1. HfZrCN [P3m1]: DFT-PBE density of states within about 0.4 eV of the Fermi energy 0.316 states/eV per atom
2. hexagonal close-packed iridium, neutral Ir self-interstitial, 36-site supercell: MS2 density of states within about 0.4 eV of the Fermi energy 1.088 states/eV per atom
3. TaCu [R-3m]: PW91 density of states within about 0.4 eV of the Fermi energy 0.745 states/eV per atom
4. TaVN2 [P3], neutral antisite Ta on the vanadium sublattice (site 1 of 3), 36-site supercell: TPSS (remark: doubtful) density of states within about 0.4 eV of the Fermi energy 0.277 states/eV per atom
5. Pt3Cd [Pm-3m], neutral interstitial C, 32-site supercell: DFT-PBEsol density of states within about 0.4 eV of the Fermi energy 0.757 states/eV per atom
6. TiNbCo4 [F-43m], neutral Nb-site vacancy, 24-site supercell: DFT-PBEsol density of states within about 0.4 eV of the Fermi energy 1.442 states/eV per atom
7. TaWS2Se2 [P-6m2], Bi substitutional on Se, 1 in every 8 substituted: vdW-DF-cx (remark: doubtful: the cells may differ in a second way, such as a distortion that only some of them made, so their differences needn't come from the stated change) density of states within about 0.4 eV of the Fermi energy 0.459 states/eV per atom
8. Pt6GeSi2 [P-6]: SCAN density of states within about 0.4 eV of the Fermi energy 0.215 states/eV per atom
9. RhCuAl4 [I422], Au substituting for Rh, 1 in 4: DFT (LDA) density of states within about 0.4 eV of the Fermi energy 0.410 states/eV per atom
10. TiSn2Se6 [R-3], neutral antisite Ti on the Sn sublattice, 36-site supercell: PBE+D3(BJ) density of states within about 0.4 eV of the Fermi energy 0.415 states/eV per atom
11. ordered Pt2Ge0.5Si0.5 [C2/m]: DFT-PBEsol density of states within about 0.4 eV of the Fermi energy 0.278 states/eV per atom
12. ZrTiNbN3 [I4mm], vanadium substitutional on Ti, 1 in every 5 substituted: DFT-PBEsol density of states within about 0.4 eV of the Fermi energy 0.417 states/eV per atom
13. ordered W0.5Mo0.5Si2 [Cmme], neutral W-site vacancy, 36-site supercell: DFT-PBEsol density of states within about 0.4 eV of the Fermi energy 0.126 states/eV per atom
14. HfNi2Si2 [I4/mmm], neutral antisite Hf on the Ni sublattice, 25-site supercell: DFT-r2SCAN density of states within about 0.4 eV of the Fermi energy 0.415 states/eV per atom
15. anti-Th3P4-type La4Bi3: DFT-PBE (remark: doubtful) density of states within about 0.4 eV of the Fermi energy 1.030 states/eV per atom
16. ZrTaC2 [R-3m], W substitutional on Ta, 6.25% W-doped: DFT-r2SCAN (remark: doubtful) density of states within about 0.4 eV of the Fermi energy 0.283 states/eV per atom